DFT results

Crystal, Symmetry, Method, Volume [Å³/atom]
HfSi6C7, Imm2, r2SCAN meta-GGA, 11
CdAlInO₄, "Imma, #74", SCAN+rVV10, 12
BaSnOsO₆, "C2, #5", r2SCAN meta-GGA, 16
BaO4, C2/c, r2SCAN meta-GGA, 14